When Tm on Te's site in MgMoTeO6 (space group P21212) (in the growth that favours it most) is calculated with r2SCAN+rVV10 with HSE06 band edges, the formation energy with Fermi level in mid gap is 2.14 eV.
When As vacancy in B6As (space group R-3m) (in the growth that favours it most) is calculated with r2SCAN with HSE06 band edges, the formation energy with Fermi level in mid gap is 4.50 eV.
When C substituting for O in V3IrO9 (space group C2/c) (site 8f at 0.1 0.39 0.91, in the growth that favours it most) is calculated with r2SCAN with HSE06 band edges (remark: further charges may be stable), the formation energy with Fermi level in mid gap is 5.52 eV.
We ran r2SCAN+rVV10 with HSE06 band edges on F substituting for O in paralaurionite (lead chloride hydroxide) (in the growth that favours it most) (remark: further charges may be stable) and found that its formation energy with Fermi level in mid gap is 1.30 eV.
We ran r2SCAN+rVV10 with HSE06 band edges on a Hf vacancy defect in HfBa2Se2S2 (space group I4/mmm) (in the growth that favours it most) (remark: further charges may be stable) and found that its formation energy with Fermi level in mid gap is 2.16 eV.
When a Nb-on-Cu antisite defect in NbCuS3 (space group Pnma) (in the growth that favours it most) is calculated with r2SCAN with HSE06 band edges (remark: further charges may be stable), the formation energy with Fermi level in mid gap is 1.20 eV.
We ran r2SCAN with HSE06 band edges on Ba substituting for K in scheelite-type potassium tetraoxotechnetate(VII) (space group I4_1/a) (in the growth that favours it most) (remark: further charges may be stable; Its formation energy is below zero at every Fermi level, so either the crystal takes up this defect in bulk, or a competing phase that would limit it isn't listed) and found that its formation energy with Fermi level in mid gap is -1.42 eV.
We ran r2SCAN+rVV10 with HSE06 band edges on a Be-on-Zn antisite defect in BeZn3Te4 (space group P-43m) (in the growth that favours it most) and found that its formation energy with Fermi level in mid gap is 0.04 eV.
When N substituting for Se in orthorhombic diantimony triselenide (space group Pnma) (site 4c at 0.24 0.25 0.23, in the growth that favours it most) is calculated with r2SCAN+rVV10 with HSE06 band edges (remark: The perfect crystal gains by a distortion that a defect or a carrier set off in another calculation, so it is probably unstable at 0 K, and these numbers are for the undistorted form), the formation energy with Fermi level in mid gap is 3.02 eV.
We ran r2SCAN with HSE06 band edges on a Ge-on-Si antisite defect in GeSiS4 (space group I-4) (in the growth that favours it most) (remark: further charges may be stable) and found that its formation energy with Fermi level in mid gap is 0.02 eV.
We ran r2SCAN with HSE06 band edges on a Sc-on-W antisite defect in WScN3 (space group R3c) (in equilibrium with the phases into which the crystal would decompose) and found that its formation energy with Fermi level in mid gap is 3.13 eV.
We ran r2SCAN with HSE06 band edges on S substituting for F in Ho3LiGe2O8F2 (space group C2/c) (in the growth that favours it most) (remark: further charges may be stable) and found that its formation energy with Fermi level in mid gap is 2.12 eV.
When interstitial Se in Zn3TeSe2 (space group Cc) (in the growth that favours it most) is calculated with r2SCAN+rVV10 with HSE06 band edges, the formation energy with Fermi level in mid gap is 2.86 eV.
We ran r2SCAN with HSE06 band edges on interstitial Hf in HfO2 (space group P42/nmc) (in the growth that favours it most) (remark: further charges may be stable) and found that its formation energy with Fermi level in mid gap is -0.12 eV.
When Li vacancy in Li2Ti6O13 (space group C2/m) (in the growth that favours it most) is calculated with r2SCAN with HSE06 band edges, the formation energy with Fermi level in mid gap is 0.77 eV.
We ran r2SCAN with HSE06 band edges on C substituting for P in iridium diphosphide (space group P2_1/c) (site 4e at 0.17 0.12 0.81, in the growth that favours it most) and found that its formation energy with Fermi level in mid gap is 2.52 eV.
We ran r2SCAN with HSE06 band edges on Mg substituting for Na in sodium tetrahydridoborate (space group P4_2/nmc) (in equilibrium with the phases into which the crystal would decompose) (remark: further charges may be stable) and found that its formation energy with Fermi level in mid gap is 0.72 eV.
When a Ti vacancy defect in Ruddlesden–Popper Ti2Nd2O5S2 (in the growth that favours it most) is calculated with r2SCAN with HSE06 band edges, the formation energy with Fermi level in mid gap is 3.57 eV.
We ran r2SCAN+rVV10 with HSE06 band edges on Er substituting for Hg in Cd2HgS3 (space group Cc) (in the growth that favours it most) and found that its formation energy with Fermi level in mid gap is 0.62 eV.
We ran r2SCAN with HSE06 band edges on F substituting for O in zircon-type yttrium orthoarsenate (space group I4_1/amd) (in the growth that favours it most) (remark: further charges may be stable) and found that its formation energy with Fermi level in mid gap is 1.28 eV.
We ran r2SCAN with HSE06 band edges on Y substituting for Sr in InLaSrO4 (space group Pca2_1) (in the growth that favours it most) and found that its formation energy with Fermi level in mid gap is -0.11 eV.
We ran r2SCAN with HSE06 band edges on a Nb vacancy defect in half-Heusler niobium iron antimonide (in the growth that favours it most) and found that its formation energy with Fermi level in mid gap is 2.00 eV.
We ran r2SCAN+rVV10 with HSE06 band edges on Ni substituting for In in potassium tetrabromoindate (space group Pnna) (in the growth that favours it most) (remark: further charges may be stable) and found that its formation energy with Fermi level in mid gap is 1.85 eV.
We ran r2SCAN with HSE06 band edges on La substituting for Ca in ZnCa5O6 (space group C2/m) (site 4h at 0 0.17 0.5, in the growth that favours it most) and found that its formation energy with Fermi level in mid gap is 0.09 eV.
When Tm substituting for Cu in Ga2Cu2TeS3 (space group C2) (in the growth that favours it most) is calculated with r2SCAN with HSE06 band edges (remark: further charges may be stable), the formation energy with Fermi level in mid gap is 2.41 eV.
We ran r2SCAN+rVV10 with HSE06 band edges on N substituting for Te in In2ZnTe3Se (space group P1) (site 1a at 0.39 0.36 0.73, in the growth that favours it most) (remark: further charges may be stable) and found that its formation energy with Fermi level in mid gap is 2.80 eV.
When interstitial S in sodalite-type Mg4P6N12S (in the growth that favours it most) is calculated with r2SCAN with HSE06 band edges, the formation energy with Fermi level in mid gap is 2.38 eV.
When a Ga vacancy defect in Ga4SiO8 (space group C2/m) (site 4i at 0.46 0 0.28, in the growth that favours it most) is calculated with r2SCAN with HSE06 band edges, the formation energy with Fermi level in mid gap is 3.05 eV.
We ran r2SCAN+rVV10 with HSE06 band edges on F substituting for Se in HgCu2GeTe2Se2 (space group C2) (in the growth that favours it most) and found that its formation energy with Fermi level in mid gap is 1.29 eV.
When Na on Nd's site in Na3NdSc2Te6 (space group C2/m) (in the growth that favours it most) is calculated with r2SCAN+rVV10 with HSE06 band edges (remark: further charges may be stable), the formation energy with Fermi level in mid gap is -0.18 eV.
We ran r2SCAN+rVV10 with HSE06 band edges on Se on Te's site in InSiTe3 (space group C2/m) (site 8j at 0.24 0.17 0.74, in the growth that favours it most) and found that its formation energy with Fermi level in mid gap is 0.09 eV.
When a Te vacancy defect in Mg5Te4Se (space group P3m1) (site 1b at 1/3 2/3 0.82, in the growth that favours it most) is calculated with r2SCAN+rVV10 with HSE06 band edges (remark: further charges may be stable), the formation energy with Fermi level in mid gap is 1.21 eV.